Computed values

formula; symmetry; system; functional; remark; result
Ba₁₆HgO₂₄Pt₇(120); Cmmm, No. 65; -; r2SCAN meta-GGA; -; surface energy per unit area 0.69 J/m²
Cu₂Li₂SeSiTe₃; Pmn2₁, No. 31; Hᵢ; r2SCAN, against HSE06's band edges; -; "donor transition level below the conduction band minimum 1.09 eV; depth of the deepest CTL from the closest band edge 0.54 eV; acceptor CTL w.r.t. VBM 0.54 eV; ΔE_form(H_i, q = +1) at the VBM 1.15 eV"
LiVO2(OH)2; P21; -; r2SCAN+rVV10; -; mean atomic volume 10.2 Å³ per atom
Cd₅Hg₂Se₆Te₃Zn₂; I4̄m2, No. 119; -; r2SCAN+rVV10; -; net magnetization 0.00 μB/atom
Cu2VO4; I41/amd; -; r2SCAN+U; -; "G-modulus 35 GPa; Young modulus 93 GPa"
BiGaS₅Sr₂(210); Pnma, No. 62; -; r2SCAN+rVV10; -; surface energy per unit area 0.49 J/m²
O₆Si₂Ti; P1̄, No. 2; -; r2SCAN meta-GGA; -; "mass per unit volume 2.93 g/cc; E_hull (compound itself excluded from the hull) 27 meV/atom; energy of cohesion 6.55 eV per atom"
NbPd₂Rh₃; P3̄m1, No. 164; -; r2SCAN meta-GGA; -; E_form -0.37 eV per atom
Ga₈Gd₂₄O₄₇; Pm, No. 6; -; HSE06 hybrid DFT; -; theoretical E_gap 3.56 eV
O₈RhSi₇Sr₂₄; Pm, No. 6; -; r2SCAN+rVV10; the magnetic order is undecided; "maximum local magnetic moment 0.10 μ_B; J_s 0.01 T; Fermi-level spin polarization magnitude 100 %"
Er3ZnN; Pnma; -; HSE06 hybrid DFT; 4f levels left out; theoretical E_gap 0.00 eV
Hf₁₅N₂₈Y₁₂; R3̄m, No. 166; -; GGA-PBEsol; -; net magnetization 0.00 μB/atom
Au₁₁Ba₃Pt₄; P6̄2m, No. 189; -; r2SCAN meta-GGA; -; net magnetization 0.00 μB/atom
hexagonal B₂Re(101̄0); -; -; r2SCAN meta-GGA; -; E_vac − E_F 4.74 eV
Ti10Cd2PbB16; P3m1; -; r2SCAN meta-GGA; -; mean atomic volume 10.4 Å³ per atom
Sc2SnTe; P4/nmm; -; r2SCAN meta-GGA; -; mean atomic volume 25.7 Å³ per atom
FHf₂MgN₃; R3̄m, No. 166; -; HSE06 hybrid DFT; -; "theoretical smallest direct band-gap energy E_g,dir 2.95 eV; theoretical energy gap including spin-orbit interaction 2.19 eV"
BaCuScS3; Cmcm; neutral S vacancy; r2SCAN meta-GGA; -; change in net spin moment caused by a single vacancy 0.00 μ_B
LiO₃Sb; R3̄, No. 148; -; r2SCAN+rVV10; -; "mass per unit volume 5.27 g/cc; E_hull (compound itself excluded from the hull) 32 meV/atom; energy of cohesion 4.44 eV per atom"
Sr2Nb3Ru8Sn5; I4/mmm; -; r2SCAN+rVV10; -; "surface energy weighted by Wulff facet area fractions 0.96 J/m²; percentage of total facet area from the dominant form in the equilibrium morphology 66 %; equilibrium crystal shape (ECS) flatness 3.81; elongation of the Wulff shape 1; equilibrium morphology sphericity 0.68; formation energy of a 5 nm nanoparticle -0.223 eV per atom"
DyLiO₂; Pnma, No. 62; -; r2SCAN+rVV10; -; E_form -3.24 eV per atom
La₂₃O₄₈Ru; Pm, No. 6; -; PBE0; -; E_form -2.90 eV per atom
NaHoSe2; R-3m; -; r2SCAN+rVV10; -; "G-modulus 31 GPa; Young modulus 76 GPa"
CO₃Sc₄; I4/mmm, No. 139; face: (0 0 1); r2SCAN meta-GGA; -; E_surf of the energetically most favourable (001) termination 1.26 J/m²